First-principles data

crystal & symmetry & system & experimental value & theory & remark & result \\
\hline
triclinic KSnS$_3$ & P$\bar{1}$ & -1.5% (001) biaxial strain & - & PBEsol & - & E$_{strain}$ 1.088 meV/atom; average in-plane normal stress (+ tensile, − compressive) -0.427 GPa \\
rhombohedral PtGe (platinum monogermanide) & R$\bar{3}$m & - & - & r2SCAN & - & mean density of states in a window of roughly ±0.2 eV centred on E$_F$ 0.322 states/eV per atom; average electron speed at the Fermi level 10.80 10⁵ m/s; direction-averaged Drude plasma frequency 7.809 eV; bare in-plane plasma frequency ω$_p$,ab 8.050 eV; ω$_p$ ∥ c 7.303 eV; orientationally averaged ρλ figure of merit 9.305 10⁻¹⁶ Ω m² \\
tetragonal Zr$_2$MoAu & P4/mmm & - & - & r2SCAN & - & cell volume per atom 19.2 Å³ per atom \\
B2 MnRh & - & +2.4% biaxial strain parallel to (110), zero out-of-plane strain & - & SCAN+rVV10 & - & total magnetic moment per atom 2.10 μ_B/atom \\
triclinic Ta$_3$VO$_{10}$ & P1 & - & - & BEEF-vdW & - & formation enthalpy -2.70 eV/atom \\
monoclinic Cd$_2$Pb$_2$SeS$_3$ & C2 & constrained to the Cd$_2$Hg$_2$SeS$_3$ lattice & - & TASK & - & theoretical lowest direct band-gap energy E$_{dir}$ 1.852 eV \\
orthorhombic PdP$_2$O$_6$ & Pmna & +3% strain along the [100] axis, no transverse cell relaxation & - & PBEsol & - & E$_{strain}$ 5.419 meV/atom; uniaxial stress (tension positive) 4.215 GPa \\
monoclinic Cu$_4$ZnAl & C2/m & -1.5% (100) biaxial strain & - & BEEF-vdW & - & mean density of states in a window of roughly ±0.2 eV centred on E$_F$ 0.274 states/eV per atom; E$_{strain}$ 3.544 meV/atom; average in-plane normal stress (+ tensile, − compressive) -2.567 GPa \\
B1 zinc monoxide & - & -0.75% strain applied along the [001] axis & unstrained ZnO (P63mc): thermal conductivity = 60 W/(m K) (ceramic, 298 K, 0.5% porosity), thermal conductivity = 54 W/(m K) (single crystal, along c, 300 K); unstrained ZnO (wurtzite, P63mc): thermal conductivity = 60 W/(m K) (in the basal plane) & r2SCAN & - & direction-averaged lattice contribution to the thermal conductivity at 300 K 11.28 W/(m K); κ$_L$ (⊥ c, 300 K) 11.30 W/(m K); κ$_L$ along the c axis at 300 K 11.26 W/(m K); isotopically pure lattice thermal conductivity κ$_{pure}$ at 300 K, averaged over x, y and z 11.45 W/(m K) \\
Ti2TaMo3 & Cmmm & +2% uniaxial strain along [100] & - & r2SCAN & - & lowest Γ-point phonon frequency excluding acoustic modes (imaginary reported as negative) 120.3 cm^-1 \\
orthorhombic Al$_3$Ga$_2$PAs$_4$ & Imm2 & - & - & HSE06 & - & cell volume per atom 22.4 Å³ per atom \\
tetragonal CuHg$_2$AlTe$_4$ & I$\bar{4}$2m & - & - & LDA & without LO-TO splitting & highest Γ-point phonon frequency 309 cm^-1 \\
Hf2Cr3Mn & R-3m & +1.2% uniaxial strain along [11-20] & - & HSE06 & - & theoretical band gap 0.00 eV \\
cubic Ba$_4$Zr$_3$PbO$_{12}$ & Im$\bar{3}$m & - & - & HSE06 & - & formation enthalpy -2.99 eV/atom \\
monoclinic Y$_4$N$_2$O$_3$ & C2/m & - & - & r2SCAN & - & lowest Γ-point phonon frequency excluding acoustic modes (imaginary reported as negative) 97.78 cm^-1; one-third of the trace of the high-frequency dielectric tensor 4.877; long-wavelength index of refraction (isotropic average) 2.208 \\
delta′-dititanium nitride & - & +1% (001) biaxial strain & - & r2SCAN & without LO-TO splitting & highest Γ-point phonon frequency 637 cm^-1 \\
monoclinic BaPb$_2$SnTe$_4$ & P2/m & - & - & SevenNet-l3i5 (machine-learned potential) & - & compression modulus 32 GPa \\
Fr2MoOI5 & I4mm & -4.5% uniaxial strain along [110] & - & r2SCAN & not the ground state & cell volume per atom 43.8 Å³ per atom \\
HfTiZnGa & I-4m2 & - & - & MS1 & - & formation enthalpy -0.39 eV/atom \\
tetragonal TaPd$_6$Sb & P4/mmm & - & - & PBEsol & - & compression modulus 198 GPa \\
trigonal Cs$_2$YScS$_4$ & P$\bar{3}$m1 & - & - & r2SCAN & - & lowest Γ-point phonon frequency excluding acoustic modes (imaginary reported as negative) 48.54 cm^-1; direction-averaged lattice contribution to the thermal conductivity at 300 K 3.596 W/(m K); κ$_L$ (⊥ c, 300 K) 4.136 W/(m K); κ$_L$ along the c axis at 300 K 2.516 W/(m K); isotopically pure lattice thermal conductivity κ$_{pure}$ at 300 K, averaged over x, y and z 3.602 W/(m K) \\
MgHgSeTe & R3m & - & - & r2SCAN & - & cell volume per atom 31.0 Å³ per atom \\
hexagonal NbPdSi & P6$_3$/mmc & - & - & PBEsol & without LO-TO splitting & highest Γ-point phonon frequency 346 cm^-1 \\
trigonal Hg$_6$S$_5$Se & P31m & constrained to the Cd$_6$S$_5$Se lattice & - & rev-vdW-DF2 & - & theoretical band gap 0.00 eV \\